## tetragonal MnCoB [P4/mbm, #127]
r2SCAN meta-GGA results
E_f: -0.26 eV atom⁻¹

## CuMnO3 [Imm2]
r2SCAN meta-GGA results
E_f: -1.43 eV atom⁻¹